{"compound": "SnCl₂ + HBr → SnBrCl + HCl (gas-phase protonolysis)", "method": "PW6B95-D3(BJ)//ωB97X-D3(BJ)", "remark": "the same calculation in ωB97M-V missed its lab check on activation energies; the saddle lies below the separated products", "enthalpy barrier at 298 K with respect to the free reactants on the singlet potential energy surface [kJ/mol]": -18.8}
{"compound": "RhCl₃ + CH₃CH₂OH → Rh(CH₃CH₂O)Cl₂ + HCl (gas-phase protonolysis)", "method": "PBE0-D3(BJ)//ωB97X-D3(BJ)", "remark": "the same calculation in ωB97M-V missed its lab check on transition metals' reaction enthalpies; a ground state's spin is unsure", "ΔHr(T = 298 K) [kJ/mol]": 8.6}
{"compound": "gaseous Mn(NH2)(CO)3", "system": "name: amidotricarbonylmanganese", "method": "ωB97X-D3(BJ)", "θ_max(C–Mn–N) [°]": 133}
{"compound": "wet-chemical Si-H bond oxidation by aqueous H₂O₂ in a SiH(SiH₃)₂-H cluster representing silicon", "system": "explicit solvation by 3 further H2O, 1 mol/L etchant, a pathway other than the lowest identified, oxidation proceeding in one step", "method": "ωB97M-V/C-PCM//B3LYP-D4", "remark": "this method missed its lab check", "Gibbs energy of activation at 25 °C taken as the largest increase from the reactants or any preceding minimum [kJ/mol]": 166.0}
{"compound": "amorphous phase of In-Ga-Zn-O with 3:2:1 cation stoichiometry", "system": "Ga atom (bonded to 4 O; to 5 O without the defect; 3.43 Å from the defect) at interstitial H (charge -1; as a hydroxyl; nearest metals Ga at 2.4 Å, In at 2.8 Å, In at 3.0 Å, In at 3.2 Å and Ga at 3.2 Å)", "method": "r2SCAN", "remark": "such values missed their lab check; a learned potential made the glass; it may ionize in a larger cell; metals trap two of the electrons, and in HSE06 such forms are almost never as stable as charge +1; includes a lasting rearrangement of the glass", "⁷¹Ga C_Q [MHz]": 19.1, "electric-field-gradient (EFG) asymmetry η": 0.85}
{"compound": "monoclinic Hf₀.₅Zr₀.₅O₂:Se (P21/c, Se on 1.56% of anion sites)", "system": "unstressed, disorder represented by a single Hf₁₆Zr₁₆O₆₃Se quasirandom cell", "method": "HSE06", "tr(ε^S)/3 (static, relative)": 19.1, "ε_min^S (static, smallest principal value)": 15.9, "ε2^S (static, ε1^S ≤ ε2^S ≤ ε3^S, principal values)": 19.7, "maximum principal static dielectric constant, strain-clamped": 21.5}
{"compound": "near-interface H interstitial at coherently strained In₀.₅Ga₀.₅P on GaAs(001)", "system": "5.3 Å into the In0.5Ga0.5P from interface 1, bonded to 1 P at charge +1, bonded to 1 Ga at charge -1, Fermi level at the VBM of GaAs, against H2 molecules", "method": "HSE06", "remark": "one site in one model; its depth differs with its charge; not checked against measurements", "defect formation energy in charge state +1 [eV]": 0.67, "defect formation energy in charge state -1 [eV]": 2.40}
{"compound": "hydroxylated α-cristobalite SiO₂(101) (single silanols, 4.9 OH/nm²)", "system": "band of the Si-O stretch of OH bonded to Si (mixed with the bend of OH bonded to Si; motion of the slab's own bonds; 6 modes per cell) at the reacting site before the step O-H* + SiMe3(OEt) → O-SiMe2(OEt)* + CH4, cell area 1.6 nm²", "method": "rev-vdW-DF2", "remark": "not checked against measurements", "infrared intensity I⊥ (per cell, field perpendicular to the surface plane) [km/mol]": 410}
{"compound": "Si2H6 adsorbed on Si-terminated TaSi2(10-12) precovered with 17.7 Ta per nm²", "system": "1.53 nm² cell", "method": "rev-vdW-DF2", "remark": "an adsorbed state may be short-lived; it may split as it lands; the layer has a lower arrangement that the search missed", "sum of net atomic Bader charges over the adsorbate [e]": -1.23, "work function shift upon adsorption [eV]": -0.07, "highest harmonic vibrational frequency of the adsorbate [cm⁻¹]": 2162}
{"compound": "Si-I", "system": "substitutional Sb adjacent to substitutional Te, net magnetization 0 μB (q = +3), 1 μB (q = +2)", "method": "DD-r²SCAN", "remark": "the pair isn't bound at some charges; such barriers missed their lab check, and real ones can be far lower", "Marcus electron-capture barrier, q = +3 [eV]": 1.16, "classical thermal barrier for hole capture from the 1D configuration-coordinate model, starting charge state +2 [eV]": 0.05, "Marcus barrier for hole capture in charge state +2 [eV]": 0.05}
{"compound": "the reaction Zr(CH3)Cp2* → ZrCp2* + CH3* on Si-terminated ZrSi2(021) (axes c < a < b)", "method": "optB88-vdW//rev-vdW-DF2", "remark": "this method puts whole depositions too far uphill", "reaction energy at infinite separation of the adsorbed species [eV]": -1.13}
{"compound": "a-InGaO (In:Ga = 1:1)", "system": "In atom (bonded to 5 O; 3.38 Å from the defect) at an O vacancy holding one H (charge -1; as H on metal; the missing O was bonded to 2 In and 2 Ga; nearest metals Ga at 2.3 Å, In at 2.3 Å, Ga at 2.5 Å, In at 2.7 Å and Ga at 2.8 Å)", "method": "LAK on r²SCAN geometries", "remark": "such values missed their lab check, which had only other elements; a learned potential made the glass; it may ionize in a larger cell; metals trap two of the electrons, and in HSE06 such forms are almost never as stable as charge +1", "¹¹⁵In NQCC (C_Q) [MHz]": 117}
{"compound": "reaction Mo((CH3)3CN)2(N(CH3)2)2* → Mo(CH3C(CH2)(CH3)N)((CH3)3CN)(N(CH3)2)2* + H* on Si-terminated tetragonal MoSi2(112) precovered with 3.6 I per nm²", "system": "surface cell area 1.65 nm²", "method": "rev-vdW-DF2", "remark": "this method missed its lab check on clean surfaces' barriers; the barrier may be too high, as the path starts above the reactants' lowest state", "intrinsic activation energy of the surface step, from the adsorbed reactant [eV]": 2.00}
{"compound": "gas-phase dissociative electron attachment e⁻ + AsMe2(OtBu) → AsMe(OtBu) + CH3⁻", "method": "CCSD(T)//ωB97X-D3(BJ)", "remark": "not checked against measurements", "thermochemical threshold Eth(0 K) [eV]": 2.64}
{"compound": "polar orthorhombic (Pca21) Hf₀.₅Zr₀.₅O₂ with La on 6.25% of the cation sites and Cl on 3.12% of the anion sites", "system": "cell and ions relaxed to zero stress, single Hf₁₅Zr₁₅La₂O₆₂Cl₂ SQS cell, single-domain state, 1 along the long axis, 3 along P measured from the fluorite phase", "method": "LDA", "remark": "not checked against measurements", "piezoelectric tensor component d33 [pm/V]": -3.7, "piezoelectric tensor component d31 [pm/V]": -0.9, "piezoelectric tensor component d32 [pm/V]": -2.8, "piezoelectric tensor component d15 [pm/V]": -1.6, "piezoelectric tensor component d24 [pm/V]": 8.0, "d33,f (clamped film, along c) [pm/V]": -5.05}
{"compound": "the reaction cyclo[C(CHCH3)CHCHCHCH]* → cyclo[C(CHCH2)CHCHCHCH]* + H* on Al-terminated Ni2Al3(10-11)", "method": "harmonic transition-state theory on RPBE//rev-vdW-DF2", "log₁₀ of the forward rate constant kf (s⁻¹) at 200 °C": 1.1, "log₁₀ of the forward rate constant kf (s⁻¹) at 300 °C": 3.2, "log₁₀ of the forward rate constant kf (s⁻¹) at 400 °C": 4.7, "log10 of the reverse rate constant in s⁻¹ at 300 °C, per site at unit coverages": 1.9, "log10 of the reactive sticking coefficient at 300 °C": -1.8}
{"compound": "amorphous In-Ga oxide (In:Ga = 1:2)", "system": "O atom (neighbours Ga at 1.82 Å (which has 4 O), Ga at 1.88 Å (4 O), In at 2.12 Å (5 O)), defect-free, quenched sample 1, 1 eV broadening, energy scale calibrated to ZnO's measured peak", "method": "r²SCAN with a full core hole", "remark": "not checked against measurements; a learned potential made the glass", "absolute height of the 1st of 2 peaks in the oxygen K-edge absorption spectrum [Mb]": 1.11, "O K-edge XAS intensity at the top of peak 2 of 2 (as a cross section) [Mb]": 0.95}
{"compound": "zircon-type HfO₄Si", "system": "Y-on-Hf substitution adjacent to an Y-on-Hf substitution, Q = 0, S = 1, pseudo-C2h symmetry", "method": "r²SCAN on HSE06 geometries", "total hafnium spin population [electrons]": -0.02, "total oxygen spin population [electrons]": 2.08, "total silicon spin population [electrons]": -0.04, "total yttrium spin population [electrons]": -0.02}
{"compound": "Ir(CH₂CCH₂)(CO)₃ adsorbed on Ir(111) already carrying 6.2 CH₃C adsorbates per square nanometre", "system": "surface cell area 1.61 nm²", "method": "RPBE//rev-vdW-DF2", "remark": "the same calculation in rev-vdW-DF2 missed its lab check on clean surfaces; an adsorbed state may be short-lived", "formation energy (reference phases: Ir(s), CH₄(g), H₂O(g), H₂(g)) [eV]": 11.89, "E_ads − E_ads(clean surface), positive if weaker [eV]": 3.56}
{"compound": "hexagonal GeO₂", "system": "Ge vacancy, spin magnetic moments of 0 and 1 μB in charge states 0 and -1, respectively, metastable in charge state -1", "method": "r2SCAN", "remark": "one charge is never the lowest (negative U); from an extrapolated curve; such values missed their lab check", "Franck–Condon shift dFC in charge state -1, from the geometry of charge state 0 [eV]": 1.52, "Huang–Rhys factor on the q = -1 potential energy surface, starting from the q = 0 structure": 82}
{"compound": "baddeleyite (O₂Zr)", "system": "Al-on-Zr substitution adjacent to a Ta-on-Zr substitution, charge +1, spin 1/2, about C1 symmetry, nucleus: Ta with 7 O at 1.95 to 2.26 Å, part of the defect, 4.04 Å from the atom with the most spin", "method": "r²SCAN on HSE06 geometries", "remark": "a lower, rearranged state exists", "integrated spin magnetization in the atom's Voronoi volume [electrons]": -0.001}
{"compound": "reaction OH* → H* + O* on Ru/Si-terminated CsCl-type RuSi(110) precovered with 13.4 O per nm²", "system": "surface cell area 0.97 nm²", "method": "optB88-vdW//rev-vdW-DF2", "remark": "the same calculation in rev-vdW-DF2 missed its lab check on clean surfaces' barriers; the layer has a lower arrangement that the search missed; the barrier may be too high, as the path starts above the reactants' lowest state; the surface itself rearranges; counts from the reactant's rearranged layer; the top may be too high, as its layer is in a higher form than the reactant's; may include a further rebuilding of the surface", "transition-state destabilisation relative to the clean surface, both energies referenced to the gas (positive = less stable) [eV]": 0.24}
{"compound": "restructured amorphous Si₃N₄ with fluorine and NH", "system": "recoil ejection of Si from the surface, Si atom 1.73 Å below the topmost atom, with 4 Si-N bonds to the surface, recoil along the outward surface normal, 1.16 nm² cell, 0 K", "method": "r²SCAN molecular dynamics", "remark": "not checked against measurements; it probably has to squeeze past another atom; a learned potential made the glass", "recoil energy threshold [eV]": 18.0, "ratio of the threshold recoil energy Tth to the fixed-atom removal energy E_rem": 1.21}
{"compound": "the reaction Rh(acac)(CO)2* → Rh(CH3C(O)CHC(CH2)O)(CO)2* + H* on Rh(211) precovered with 1.7 acac per nm²", "system": "1.78 nm² cell, acac: acetylacetonate", "method": "RPBE//rev-vdW-DF2", "intrinsic activation energy of the surface step, from the adsorbed reactant [eV]": 2.31}
{"compound": "bilayer of GaSe-type In2SSe (S-In-In-Se from the bottom) in AbbA CbbC stacking", "system": "site letters run upward through the stack, cations lowercase and anions uppercase", "method": "HSE06-D3(BJ) on r²SCAN+rVV10 geometries", "remark": "not checked against measurements; sensitive to the layer spacing, which this method didn't relax", "relative stacking energy (reference: AbbA BaaB) [meV per unit cell]": -5.70}
{"compound": "a single Zn adatom at a close-packed step of Nb(110)", "method": "PBEsol", "dNN(Nb) at the step foot [Å]": 2.59, "Bader atomic charge at the step foot [e]": -0.35, "magnitude of the Hirshfeld-partitioned spin moment at the step foot [μB]": 0.00}
{"compound": "(111)-oriented germanium in which every top surface atom carries one H atom", "system": "etch step (*Ge)3GeBr + HBr(g) → (*Ge)2GeBr2 + *GeH (HBr breaking the Ge-Ge back bond), 1.25 nm² surface cell", "method": "transition-state theory on HSE06-D3(BJ)//r²SCAN+rVV10 with a ωB97M-V cluster correction", "remark": "r2SCAN+rVV10 missed its lab check on barriers", "log10 of the forward rate per vacant site (s⁻¹) from the gas at a reactant partial pressure of 1 Torr and 25 °C": -29.5, "log10 of the forward rate per vacant site (s⁻¹) from the gas at a reactant partial pressure of 1 Torr and 250 °C": -15.6, "log10 of the forward rate per vacant site (s⁻¹) from the gas at a reactant partial pressure of 1 Torr and 600 °C": -8.1, "common logarithm of the rate coefficient in s⁻¹ for crossing the barrier from the adsorbed state at 25 °C": -23.1, "common logarithm of the rate coefficient in s⁻¹ for crossing the barrier from the adsorbed state at 250 °C": -7.9}
{"compound": "PbTiO₃ (perovskite)", "system": "epitaxial (110) film, misfit strain -2%, Pm symmetry", "method": "PBEsol", "remark": "not checked against measurements", "E(strained) − E(stress-free) [meV per formula unit]": 21.9, "mean of the two in-plane principal stresses (tension taken as positive) [GPa]": -1.8}
{"compound": "the reactant complex of the gas-phase abstraction Ta(N(CH3)2)5 + H → Ta(CH3NCH2)(N(CH3)2)4 + H2", "system": "doublet", "method": "PBE0-D3(BJ)//ωB97X-D3(BJ)", "remark": "not checked against measurements", "ΔH(298 K) relative to separated reactants [kJ/mol]": -55.5}
{"compound": "a-InZnO (In:Zn = 1:2)", "system": "O atom (bonded to 1 In and 3 Zn; 3.25 Å from the defect) at an O vacancy (charge +2; the missing O was bonded to 1 In and 3 Zn; nearest metals Zn at 2.1 Å, Zn at 2.3 Å, In at 2.6 Å, Zn at 2.9 Å and Zn at 2.9 Å)", "method": "r2SCAN", "remark": "such values missed their lab check; a learned potential made the glass", "oxygen-17 quadrupolar coupling C_Q [MHz]": -1.93, "electric-field-gradient (EFG) asymmetry η": 0.72}
{"compound": "clean (1̄11)-oriented monoclinic HfO₂ surface", "system": "C atom (bonded to H and 2 C, and to Hf of the surface; one of 3 alike) of intact adsorbed MgCp2, θ = 0.76 nm⁻²", "method": "HSE06 ΔSCF on r²SCAN+rVV10 geometries", "remark": "its lab check passed, but had no case like this; partly dissociated, with a bond stretched by over 18%", "binding energy Eb of the carbon 1s level with respect to the vacuum level of the surface without adsorbates (calibrated to one measured line) [eV]": 289.17}
{"compound": "TiSi₂(111) surface reaction Si₃H₈* → SiH₃SiH₂SiH₂* + H* (C54 structure, Si-terminated slab, 15.4 at./nm² of preadsorbed F)", "system": "surface cell area 1.36 nm²", "method": "optB88-vdW//rev-vdW-DF2", "remark": "the same calculation in rev-vdW-DF2 missed its lab check on clean surfaces' barriers; the layer has a lower arrangement that the search missed; the surface itself rearranges; counts from the reactant's rearranged layer; may include a further rebuilding of the surface", "saddle-point energy with respect to the gaseous reactant [eV]": 1.02}